DFT results

According to PBEsol, As<sub>3</sub>Ba<sub>4</sub>BiInTl<sub>3</sub> in Cm, monoclinic has an average distance from As to its 6 nearest neighbors of 3.079 Å and an average distance from Bi to its 6 nearest neighbors of 3.232 Å.